Computed values

At the LAK on r2SCAN geometries level, an O atom (bonded to 2 In, 1 Ga and 1 Zn at 1.90 to 2.33 Å) in amorphous In-Ga-Zn-O (In:Ga:Zn = 3:1:2) (defect-free, quenched sample 7) (remark: such values missed their lab check; a learned potential made the glass) shows a nuclear quadrupole coupling constant C_Q of ¹⁷O of 2.87 MHz.
At the r²SCAN level, an O atom (bonded to 2 In, 1 Ga and 1 Zn; 2.68 Å from the defect) at interstitial H (charge -1; as a hydroxyl; nearest metals Zn at 2.4 Å, Ga at 2.5 Å, Ga at 2.6 Å, In at 2.8 Å and Ga at 2.8 Å) in amorphous In-Ga-Zn-O (In:Ga:Zn = 2:1:2) (remark: such values missed their lab check; a learned potential made the glass; the structure isn't a minimum in HSE06; it may ionize in a larger cell; metals trap two of the electrons, and in HSE06 such forms are almost never as stable as charge +1; includes a lasting rearrangement of the glass) shows a nuclear quadrupole coupling constant C_Q of ¹⁷O of -2.73 MHz and a quadrupole asymmetry parameter η of 0.50.
According to HSE06 on r2SCAN geometries, an O atom (bonded to 4 In; to 3 In without the defect; 3.60 Å from the defect) at interstitial H (charge +1; as a hydroxyl; nearest metals In at 2.7 Å, In at 2.8 Å, In at 2.8 Å, In at 3.0 Å and In at 3.0 Å) in amorphous In-Ga oxide (In:Ga = 3:1) (remark: such values missed their lab check; a learned potential made the glass; includes a lasting rearrangement of the glass) has a nuclear quadrupole coupling constant C_Q of ¹⁷O of 3.76 MHz.
At the HSE06 on r2SCAN geometries level, an O atom (neighbours Zn at 1.93 Å (which has 3 O), In at 2.11 Å (5 O), In at 2.14 Å (5 O); 3.42 Å from the defect) at an O vacancy (charge +2; the missing O was bonded to 2 Ga and 1 Zn; nearest metals Ga at 2.2 Å, Zn at 2.3 Å, Ga at 2.6 Å, Zn at 3.0 Å and Ga at 3.3 Å) in low-density a-InGaZnO4 model with ρ = 5.24 g·cm⁻³ (remark: such values missed their lab check; a learned potential made the glass; the structure isn't a minimum in HSE06; includes a lasting rearrangement of the glass) shows a nuclear quadrupole coupling constant C_Q of ¹⁷O of 5.35 MHz and a quadrupole asymmetry parameter η of 0.28.
At the r²SCAN level, an O atom (bonded to 3 In; to 3 In and 1 Ga without the defect; 1.54 Å from the defect) at interstitial H (charge +1; as a hydroxyl; nearest metals Ga at 2.3 Å, Ga at 2.5 Å, In at 2.7 Å, In at 3.1 Å and In at 3.3 Å) in amorphous indium-gallium oxide (2:1 In:Ga) (remark: such values missed their lab check; a learned potential made the glass; includes a lasting rearrangement of the glass; the sign means little, as η is near 1) shows a nuclear quadrupole coupling constant C_Q of ¹⁷O of 2.20 MHz and a quadrupole asymmetry parameter η of 0.97.
At the LAK on r2SCAN geometries level, an O atom (bonded to 3 In; 2.53 Å from the defect) at an O vacancy holding two H (charge +2; as one H on metal and a hydroxyl; the missing O was bonded to 3 In; nearest metals In at 1.8 Å, In at 2.3 Å, In at 2.3 Å, In at 3.2 Å and In at 3.6 Å) in amorphous In-Ga-Zn-O (In:Ga:Zn = 10:1:1) (remark: such values missed their lab check; a learned potential made the glass) shows a nuclear quadrupole coupling constant C_Q of ¹⁷O of 2.99 MHz.
According to HSE06 on r2SCAN geometries, an O atom (bonded to 1 In, 1 Ga and 1 Zn; 3.66 Å from the defect) at interstitial H (charge +1; as a hydroxyl; nearest metals Zn at 2.4 Å, Ga at 2.4 Å, In at 2.4 Å, Ga at 2.8 Å and In at 2.8 Å) in amorphous In-Ga-Zn-O (In:Ga:Zn = 1:2:1) (remark: such values missed their lab check; a learned potential made the glass) has a nuclear quadrupole coupling constant C_Q of ¹⁷O of 4.09 MHz.
At the HSE06 on r2SCAN geometries level, an O atom (bonded to 2 In and 2 Zn at 2.10 to 2.24 Å) in amorphous In-Ga-Zn oxide (In:Ga:Zn = 5:1:6) (defect-free, quenched sample 2) (remark: such values missed their lab check; a learned potential made the glass) shows a nuclear quadrupole coupling constant C_Q of ¹⁷O of 2.17 MHz.
At the r²SCAN level, an O atom (bonded to 2 In and 2 Ga; 3.28 Å from the defect) at interstitial H (charge -1; as a hydroxyl; nearest metals Ga at 2.4 Å, Zn at 2.7 Å, Ga at 2.9 Å, In at 3.1 Å and In at 3.2 Å) in amorphous In-Ga-Zn-O (In:Ga:Zn = 1:3:2) (remark: such values missed their lab check; a learned potential made the glass; metals trap two of the electrons, and in HSE06 such forms are almost never as stable as charge +1; includes a lasting rearrangement of the glass) shows a nuclear quadrupole coupling constant C_Q of ¹⁷O of -2.03 MHz and a quadrupole asymmetry parameter η of 0.55.
At the LAK on r2SCAN geometries level, an O atom (bonded to 2 In and 1 Zn; 2.82 Å from the defect) at an O vacancy holding one H (charge +1; as H on metal; the missing O was bonded to 1 In, 1 Ga and 1 Zn; nearest metals Ga at 1.8 Å, In at 2.3 Å, Zn at 2.6 Å, Ga at 3.3 Å and Zn at 3.5 Å) in amorphous In-Ga-Zn-O (In:Ga:Zn = 2:1:1) (remark: such values missed their lab check; a learned potential made the glass) shows a nuclear quadrupole coupling constant C_Q of ¹⁷O of 4.73 MHz.
At the r²SCAN level, an O atom (bonded to 2 In and 2 Ga; 3.09 Å from the defect) at an O vacancy (charge 0; the missing O was bonded to 1 In and 2 Ga; nearest metals Ga at 1.6 Å, In at 2.2 Å, Ga at 3.1 Å, Ga at 3.7 Å and In at 3.8 Å) in amorphous indium-gallium oxide (1:1 In:Ga) (remark: such values missed their lab check; a learned potential made the glass) shows a nuclear quadrupole coupling constant C_Q of ¹⁷O of 2.62 MHz and a quadrupole asymmetry parameter η of 0.59.
According to r²SCAN, an O atom (bonded to 3 In; to 4 In without the defect; 3.58 Å from the defect) at an O vacancy holding one H (charge -1; as H on metal; the missing O was bonded to 3 In and 1 Zn; nearest metals In at 1.9 Å, Zn at 2.3 Å, In at 2.3 Å, In at 2.5 Å and In at 3.7 Å) in amorphous In-Ga-Zn oxide (In:Ga:Zn = 5:1:3) (remark: such values missed their lab check; a learned potential made the glass; it may ionize in a larger cell; metals trap two of the electrons, and in HSE06 such forms are almost never as stable as charge +1; the sign means little, as η is near 1) has a nuclear quadrupole coupling constant C_Q of ¹⁷O of 3.78 MHz and a quadrupole asymmetry parameter η of 0.93.
At the r²SCAN level, an O atom (bonded to 1 Ga and 2 Zn; 3.68 Å from the defect) at an O vacancy holding one H (charge -1; as H on metal; the missing O was bonded to 4 Zn; nearest metals Zn at 1.1 Å, Zn at 1.6 Å, Zn at 2.2 Å, Zn at 3.2 Å and Zn at 3.3 Å) in amorphous In-Ga-Zn oxide (In:Ga:Zn = 1:1:4) (remark: such values missed their lab check; a learned potential made the glass; metals trap two of the electrons, and in HSE06 such forms are almost never as stable as charge +1; includes a lasting rearrangement of the glass) shows a nuclear quadrupole coupling constant C_Q of ¹⁷O of 5.13 MHz and a quadrupole asymmetry parameter η of 0.44.
At the LAK on r2SCAN geometries level, an O atom (bonded to 2 In and 1 Zn; to 3 In and 1 Zn without the defect; 2.16 Å from the defect) at an O vacancy (charge +2; the missing O was bonded to 3 In and 2 Zn; nearest metals Zn at 2.2 Å, In at 2.4 Å, In at 2.4 Å, Zn at 2.4 Å and In at 2.6 Å) in amorphous In-Zn oxide (In:Zn = 1:2) (remark: such values missed their lab check; a learned potential made the glass) shows a nuclear quadrupole coupling constant C_Q of ¹⁷O of 4.03 MHz.
At the LAK on r2SCAN geometries level, an O atom (neighbours Ga at 1.90 Å (which has 5 O), In at 2.06 Å (4 O), In at 2.18 Å (6 O); 2.57 Å from the defect) at interstitial H (charge -1; as H on metal; nearest metals Zn at 1.7 Å, In at 2.0 Å, Zn at 3.0 Å, In at 3.0 Å and Zn at 3.5 Å) in amorphous In-Ga-Zn-O (In:Ga:Zn = 2:1:3) (remark: such values missed their lab check; a learned potential made the glass; usually not the lowest form at this charge) shows a nuclear quadrupole coupling constant C_Q of ¹⁷O of 4.42 MHz and a quadrupole asymmetry parameter η of 0.63.
At the r²SCAN level, an O atom (bonded to 1 Ga and 3 Zn; 2.86 Å from the defect) at an O vacancy holding one H (charge -1; as H on metal; the missing O was bonded to 1 Ga and 3 Zn; nearest metals Zn at 1.5 Å, Zn at 1.6 Å, Zn at 1.8 Å, Zn at 2.0 Å and Zn at 3.3 Å) in amorphous Ga-Zn oxide (Ga:Zn = 1:2) (remark: such values missed their lab check; a learned potential made the glass; metals trap two of the electrons, and in HSE06 such forms are almost never as stable as charge +1) shows a nuclear quadrupole coupling constant C_Q of ¹⁷O of 3.99 MHz and a quadrupole asymmetry parameter η of 0.73.
At the r²SCAN level, an O atom (bonded to 1 In and 3 Zn at 1.94 to 2.28 Å) in amorphous In-Ga-Zn-O (In:Ga:Zn = 1:1:2) (defect-free, quenched sample 6) (remark: such values missed their lab check; a learned potential made the glass) shows a nuclear quadrupole coupling constant C_Q of ¹⁷O of -2.82 MHz and a quadrupole asymmetry parameter η of 0.35.
At the r²SCAN level, an O atom (bonded to 4 In; 3.99 Å from the defect) at an O vacancy holding one H (charge -1; as H on metal; the missing O was bonded to 2 In and 1 Ga; nearest metals In at 1.9 Å, In at 2.1 Å, Ga at 2.9 Å, In at 3.1 Å and Ga at 3.2 Å) in amorphous In-Ga-Zn oxide (In:Ga:Zn = 4:2:3) (remark: such values missed their lab check; a learned potential made the glass; it may ionize in a larger cell; metals trap two of the electrons, and in HSE06 such forms are almost never as stable as charge +1; includes a lasting rearrangement of the glass) shows a nuclear quadrupole coupling constant C_Q of ¹⁷O of -1.44 MHz and a quadrupole asymmetry parameter η of 0.56.
At the r²SCAN level, an O atom (bonded to 1 Ga and 2 Zn; 3.01 Å from the defect) at an O vacancy holding one H (charge +1; as H on metal; the missing O was bonded to 2 Ga and 1 Zn; nearest metals Ga at 1.8 Å, Zn at 2.3 Å, Ga at 2.3 Å, Zn at 3.1 Å and Ga at 3.1 Å) in amorphous In-Ga-Zn-O (In:Ga:Zn = 1:3:6) (remark: such values missed their lab check; a learned potential made the glass) shows a nuclear quadrupole coupling constant C_Q of ¹⁷O of 5.00 MHz and a quadrupole asymmetry parameter η of 0.33.
According to HSE06 on r2SCAN geometries, an O atom (bonded to 3 Ga at 1.83 to 2.11 Å) in a-Ga2O3 (defect-free, quenched sample 1) (remark: such values missed their lab check; a learned potential made the glass) has a nuclear quadrupole coupling constant C_Q of ¹⁷O of 5.16 MHz.
According to HSE06 on r2SCAN geometries, an O atom (bonded to 4 In; 3.04 Å from the defect) at an O vacancy holding one H (charge +1; as H on metal; the missing O was bonded to 3 In; nearest metals In at 2.3 Å, In at 2.7 Å, In at 2.8 Å, In at 2.8 Å and In at 3.6 Å) in a-In2O3 (remark: such values missed their lab check; a learned potential made the glass) has a nuclear quadrupole coupling constant C_Q of ¹⁷O of -1.39 MHz.
At the LAK on r2SCAN geometries level, an O atom (of a hydroxyl; neighbours Zn at 2.05 Å (which has 4 O), Zn at 2.06 Å (4 O), Zn at 2.08 Å (5 O); H at 0.985 Å; 0.98 Å from the defect) at interstitial H (charge +1; as a hydroxyl; nearest metals Zn at 2.5 Å, Zn at 2.5 Å, Zn at 2.6 Å, Zn at 2.6 Å and Zn at 2.6 Å) in amorphous indium-zinc oxide (1:3 In:Zn) (remark: such values missed their lab check; a learned potential made the glass; includes a lasting rearrangement of the glass) shows a nuclear quadrupole coupling constant C_Q of ¹⁷O of -4.89 MHz and a quadrupole asymmetry parameter η of 0.80.
According to r²SCAN, an O atom (of a hydroxyl; neighbours Zn at 2.06 Å (which has 4 O), In at 2.30 Å (6 O), In at 2.37 Å (6 O); H at 0.970 Å; 0.97 Å from the defect) at interstitial H (charge -1; as a hydroxyl; nearest metals Zn at 2.7 Å, In at 2.7 Å, In at 2.8 Å, Zn at 2.8 Å and In at 3.0 Å) in amorphous In-Zn oxide (In:Zn = 1:1) (remark: such values missed their lab check; a learned potential made the glass; it may ionize in a larger cell; metals trap two of the electrons, and in HSE06 such forms are almost never as stable as charge +1; includes a lasting rearrangement of the glass) has a nuclear quadrupole coupling constant C_Q of ¹⁷O of -6.55 MHz and a quadrupole asymmetry parameter η of 0.17.
According to LAK on r2SCAN geometries, an O atom (bonded to 4 In; 3.94 Å from the defect) at interstitial H (charge -1; as a hydroxyl; nearest metals Zn at 2.6 Å, In at 2.7 Å, In at 2.8 Å, In at 3.0 Å and Ga at 3.2 Å) in amorphous In-Ga-Zn oxide (In:Ga:Zn = 2:2:1) (remark: such values missed their lab check; a learned potential made the glass; metals trap two of the electrons, and in HSE06 such forms are almost never as stable as charge +1; includes a lasting rearrangement of the glass) has a nuclear quadrupole coupling constant C_Q of ¹⁷O of -3.02 MHz.